Computed values

r²SCAN predicts that Mo₂V [I4/mmm, no. 139] has an energy of formation of -0.13 eV/atom.
r2SCAN+D3(BJ) predicts that a sheet of PdTaF6 [C2/m] (1 layer) has an energy of formation of -2.63 eV/atom.
PBEsol gives inverse Heusler CoFe₂Ge an energy of formation of -0.19 eV/atom.
SevenNet-0 (machine-learned potential) predicts that C₂GaO₂ScY₂ [P2/m, no. 10] has an energy of formation of -1.58 eV/atom.
HSE06 predicts that Cd₃Pb₄S₅Te₂ [Cm, no. 8] has an energy of formation of -0.51 eV/atom.
SG4 gives AlCa₄Cu₆InSn₈ [I4̄2m, no. 121] an energy of formation of -0.35 eV/atom.
PET-MAD-S 1.6 (machine-learned potential) predicts that Ga₄Ir₂Sc₃ [C2/m, no. 12] has an energy of formation of -0.87 eV/atom.
r²SCAN predicts that SrCuIn3 [I4mm] has an energy of formation of -0.39 eV/atom.
r2SCAN+D3(BJ) gives HfO₆V₂ [C2/m, no. 12] (remark: doubtful: it includes the strain energy of another functional's geometry) an energy of formation of -2.95 eV/atom.
rVV10 predicts that a sheet of Hf3PtSe8 [C2/m] (1 layer) has an energy of formation of -0.91 eV/atom.
SCAN+rVV10 gives Hg₂Se₅Zn₃ [Imm2, no. 44] (remark: doubtful: it includes the strain energy of another functional's geometry) an energy of formation of -0.51 eV/atom.
PBEsol predicts that Cd₂CuGaS₂Te₂ [C2, no. 5] has an energy of formation of -0.42 eV/atom.
r²SCAN predicts that Fe₃Ir [R3̄m, no. 166] (remark: doubtful: it includes the strain energy of another functional's geometry) has an energy of formation of -0.09 eV/atom.
HSE06 gives Bi₂Ge₂Se₅ [Cm, no. 8] (remark: doubtful: it includes the strain energy of another functional's geometry) an energy of formation of -0.26 eV/atom.
PBEsol predicts that Ti4CrGa3 [I4/mmm] has an energy of formation of -0.39 eV/atom.
PET-OMat-S (machine-learned potential) gives CoSn2 [I4/mcm] an energy of formation of -0.07 eV/atom.
rev-vdW-DF2 gives N₈Si₃Sn₃ [Imm2, no. 44] (remark: doubtful: it includes the strain energy of another functional's geometry) an energy of formation of -0.32 eV/atom.
r²SCAN predicts that AsOsZr [P6̄2m, no. 189] has an energy of formation of -0.73 eV/atom.
PBEsol predicts that AsMgNi₅P [C2/c, no. 15] has an energy of formation of -0.41 eV/atom.
rMS-RPBEl predicts that AgHfInS₃ [Cmcm, no. 63] (remark: doubtful: it includes the strain energy of another functional's geometry) has an energy of formation of -0.81 eV/atom.
r²SCAN predicts that C₂TaZr [C2/m, no. 12] has an energy of formation of -0.93 eV/atom.
PBEsol+D3(BJ) predicts that AlGa₅N₅P [Cm, no. 8] (remark: doubtful: it includes the strain energy of another functional's geometry) has an energy of formation of -0.63 eV/atom.
mBEEF predicts that Au₂CaPd₃ [P6/mmm, no. 191] (remark: doubtful: it includes the strain energy of another functional's geometry) has an energy of formation of -0.55 eV/atom.
HSE06 predicts that La3Cu [Pnma] has an energy of formation of -0.08 eV/atom.